Compound, Space group, System, Method, Remark, Result
gas-phase reaction SbH2(OMe) → SbH3 + HCHO, -, -, r2SCAN-D4//PBE0-D3(BJ), not checked against measurements, enthalpy of reaction at 298 K 93.3 kJ/mol
V_O defect in amorphous InGaZnO₄ generated with a cooling rate of 3 K/ps, -, 168-atom model no. 5, DD-PBE0 + transition-state theory with r2SCAN prefactors, a learned potential made the glass; not checked against measurements, "log10 D (cm²/s) at 100 °C, q = +2 -23.6; log10 D (cm²/s) at 200 °C, q = +2 -18.8; log10 D (cm²/s) at 300 °C, q = +2 -15.7; log10 D (cm²/s) at 400 °C, q = +2 -13.5"
gas-phase dissociation Si(iPr)3 → Si(iPr)2 + iPr, -, -, r2SCAN-D4//ωB97X-D3(BJ), not checked against measurements, ΔE_diss(0 K) 2.36 eV
clean Mo(110), -, "reaction C6H6 → C6H5* + H* (by C-H scission), surface cell area 1.12 nm²", r2SCAN+rVV10, -, QTAIM charge of the reacting Mo atom at the transition state 0.32 e; QTAIM charge of the reacting C atom at the transition state -0.42 e; QTAIM charge of the reacting H atom at the transition state -0.16 e
F-terminated α-Al₂O₃(0001) (10.2 F/nm²), -, "reaction AlBr3* → Al vacancy + AlBr3(g) at a top Al atom (originally bonded to 3 F and 3 O), rebuilt surface geometry, in-plane cell area 1.37 nm²", r2SCAN+rVV10, "not checked against measurements; a state may be metastable; the starting site has a lower form; the surface has many rebuilt forms, and lower ones may exist", etch product desorption energy 4.28 eV
dissociation of adsorbed CH₃CHCCCH₂ into adsorbed CH₃CCCCH₂ and adsorbed H on the Ru/Si-terminated (110) surface of CsCl-type RuSi, -, -, rev-vdW-DF2, -, length of the breaking C-H bond in the transition state 1.69 Å; magnitude of the TS imaginary frequency with the slab atoms held fixed 646 cm⁻¹; Bader charge on the adsorbate in the transition state (net) -1.71 e; ZPVE correction to the forward barrier height -0.17 eV
cobalt silicide CoSi₂, Fm3̄m, "isolated 4.91 nm thick (111) slab, 48-atomic-layer slab, Si-terminated on both sides, unrelaxed spacing of 0.77 Å to the subsurface Co layer, T = 300 K, transport along [101̄], projected onto atomic spheres", DFT (r2SCAN), -, "layer-resolved ballistic conductance fraction (layer 13 from the top, Si plane) 0.6 %; layer-resolved ballistic conductance fraction (layer 14 from the top, Co plane) 4.5 %; layer-resolved ballistic conductance fraction (layer 15 from the top, Si plane) 0.6 %; layer-resolved ballistic conductance fraction (layer 16 from the top, Si plane) 0.6 %; layer-resolved ballistic conductance fraction (layer 17 from the top, Co plane) 4.7 %; layer-resolved ballistic conductance fraction (layer 18 from the top, Si plane) 0.6 %"
TiAl, P4/mmm, "L10 structure, in tension along [001], other stresses relaxed", DFT (r2SCAN), past the first instability in r2SCAN, transverse strain ε_⊥ orthogonal to [100] and the load under an applied tensile strain of 20% -4.4 %; transverse strain ε_⊥ orthogonal to [100] and the load under an applied tensile strain of 22.5% -4.6 %; transverse strain ε_⊥ orthogonal to [100] and the load under an applied tensile strain of 25% -4.8 %; transverse strain ε_⊥ orthogonal to [100] and the load under an applied tensile strain of 27.5% -5.0 %; transverse strain ε_⊥ orthogonal to [100] and the load under an applied tensile strain of 30% -5.2 %; transverse strain ε_⊥ orthogonal to [100] and the load under an applied tensile strain of 32.5% -5.3 %
bixbyite In2O3, Ia-3, "Sn on In's site next to interstitial F, charge 0, on the In site with 6 O at 2.18 Å, atom: O with 1 Sn at 2.07 Å and 3 In at 2.16 to 2.28 Å, 2.1 Å from the defect", DFT (r2SCAN), -, ground-state q_Bader(O) -1.29 e; Δq_Bader(O) relative to the pristine bulk 0.00 e
aqueous [Fe(C2H8N2)(OH)(H2O)3]²⁺, -, "octahedral, sextet, ligand bound by 2 amine N; ligand, in any protonation state: ethylenediamine", B3LYP-D4/C-PCM with no outer waters, -, length of the O–H bond to the most positive H atom 0.972 Å; zero-point energy correction 529.6 kJ/mol; CN(Fe) 6
α-cristobalite SiO2(101) with 4.9 single silanols per nm², -, "C atom (in C9H23HfN2O; bonded to 2 H, N and C; one of 2 alike) of the adsorbed product of the step O-Hf(NEtMe)3* + iPrOH → O-Hf(NEtMe)2(OiPr)* + HNEtMe (earlier: Hf(NEtMe)4 binds at O-H and loses NEtMe as HNEtMe), coverage 0.61 per nm²", PBEsol ΔSCF on r2SCAN+rVV10 geometries, not checked against measurements; the product may have lower forms, "C 1s binding energy shift relative to C bonded to 2 H, N and C in gas-phase Hf(NEtMe)4 -0.27 eV"
cyclo[CH₂CH₂CH₂CH₂CH₂CH₂CHCH]* → cyclo[CH₂CH₂CH₂CHCH₂CH₂CHCH]* + H* on Al/Ir-terminated IrAl(110), -, -, RPBE//rev-vdW-DF2, not checked against measurements, reaction energy for separately adsorbed reactants and products 0.93 eV